Computed values

* gas-phase fragmentation of Li(O2CH) into atomic lithium and O2CH: CCSD(T)//ωB97X-D3(BJ) (remark: not checked against measurements) bond dissociation energy at 0 K 5.46 eV
* gas-phase dissociation InMe(dmp) → In(dmp) + CH3, dmp: 3-dimethylaminopropyl: B2GP-PLYP-D3(BJ)//ωB97X-D3(BJ) (remark: not checked against measurements) bond dissociation energy at 0 K 1.16 eV
* gas-phase dissociation AuMe(N2) → AuMe + N2: B2GP-PLYP-D3(BJ)//ωB97X-D3(BJ) (remark: not checked against measurements) bond dissociation energy at 0 K 0.63 eV
* gas-phase dissociation AlCpH2 → AlH2 + Cp: r2SCAN-D4//ωB97X-D3(BJ) (remark: not checked against measurements) bond dissociation energy at 0 K 3.25 eV
* cleavage of the SeOBr2–O bond in gas-phase SeO2Br2: PBE0-D3(BJ)//ωB97X-D3(BJ) (remark: not checked against measurements) bond dissociation energy at 0 K 2.21 eV
* cleavage of the In(OH2)–H bond in gas-phase InH(OH2): PBE0-D3(BJ)//ωB97X-D3(BJ) (remark: not checked against measurements) bond dissociation energy at 0 K 2.51 eV
* reaction PtBr2(CO)2(g) → PtBr2(CO)(g) + CO(g): ωB97M-V//ωB97X-D3(BJ) (remark: not checked against measurements) bond dissociation energy at 0 K 1.67 eV
* gas-phase dissociation PCl2(NEtMe) → PCl(NEtMe) + Cl: CCSD(T)//ωB97X-D3(BJ) (remark: not checked against measurements) bond dissociation energy at 0 K 3.48 eV
* gas-phase dissociation Mo(NtBu)2H2 → Mo(NtBu)H2 + NtBu: B2GP-PLYP-D3(BJ)//ωB97X-D3(BJ) (remark: not checked against measurements; the double hybrid and the other functionals disagree) bond dissociation energy at 0 K 5.71 eV
* gas-phase dissociation SiMe2(OSiMe3) → SiMe2 + OSiMe3: r2SCAN-D4//ωB97X-D3(BJ) (remark: not checked against measurements) bond dissociation energy at 0 K 4.67 eV
* gas-phase dissociation AlH2Me → AlHMe + H: CCSD(T)//ωB97X-D3(BJ) (remark: not checked against measurements) bond dissociation energy at 0 K 3.62 eV
* gas-phase dissociation RhCp(OH2) → Rh(OH2) + Cp: r2SCAN-D4//ωB97X-D3(BJ) (remark: not checked against measurements; a ground state's spin is unsure) bond dissociation energy at 0 K 3.55 eV
* the gas-phase dissociation TaCl5(NH3) → TaCl5 + NH3: ωB97M-V//ωB97X-D3(BJ) (remark: not checked against measurements) bond dissociation energy at 0 K 1.22 eV
* gas-phase dissociation PGMEA → CH3OCH2C(CH3)OC(O)CH3 + H, parent molecule: 1-methoxy-2-propyl acetate: B2GP-PLYP-D3(BJ)//ωB97X-D3(BJ) (remark: not checked against measurements) bond dissociation energy at 0 K 4.11 eV
* gas-phase dissociation Si(NEtMe)(OMe)2 → Si(OMe)2 + NEtMe: B2GP-PLYP-D3(BJ)//ωB97X-D3(BJ) (remark: not checked against measurements) bond dissociation energy at 0 K 1.94 eV
* reaction Si(SH)3(g) → Si(SH)2(g) + SH(g): B2GP-PLYP-D3(BJ)//ωB97X-D3(BJ) (remark: not checked against measurements) bond dissociation energy at 0 K 1.94 eV
* reaction GeH2(SiH3)(g) → GeH2(g) + SiH3(g): r2SCAN-D4//ωB97X-D3(BJ) (remark: not checked against measurements) bond dissociation energy at 0 K 2.18 eV
* gas-phase dissociation AlMe(iPr) → Al(iPr) + CH3: CCSD(T)//ωB97X-D3(BJ) (remark: not checked against measurements) bond dissociation energy at 0 K 1.85 eV
* gas-phase dissociation PhCHO → Ph + HCO, parent molecule: benzaldehyde: CCSD(T)//ωB97X-D3(BJ) (remark: not checked against measurements) bond dissociation energy at 0 K 4.22 eV
* gas-phase dissociation ZrMe(OMe) → ZrMe + OCH3: r2SCAN-D4//ωB97X-D3(BJ) (remark: not checked against measurements; a ground state's spin is unsure) bond dissociation energy at 0 K 4.91 eV
* reaction SnCl(OH)2(g) → SnCl(OH)(g) + OH(g): ωB97M-V//ωB97X-D3(BJ) (remark: not checked against measurements) bond dissociation energy at 0 K 1.75 eV
* cleavage of the Se(OH)2–O bond in gas-phase SeO(OH)2: B2GP-PLYP-D3(BJ)//ωB97X-D3(BJ) (remark: not checked against measurements) bond dissociation energy at 0 K 4.06 eV
* cleavage of the PtO2–O bond in gas-phase PtO3: B2GP-PLYP-D3(BJ)//ωB97X-D3(BJ) (remark: not checked against measurements) bond dissociation energy at 0 K 2.06 eV
* cleavage of the Ru(CO)3–I bond in gas-phase RuI(CO)3: PBE0-D3(BJ)//ωB97X-D3(BJ) (remark: not checked against measurements) bond dissociation energy at 0 K 2.57 eV